Calculated properties

When Ca2MnCl6 (R-3) is calculated with BEEF-vdW (remark: doubtful), the conduction-band effective mass is 8.78 m_e.

When Al₇As₄Sb₃ (#146) is calculated with HSE06, the conduction-band effective mass is 0.32 m_e.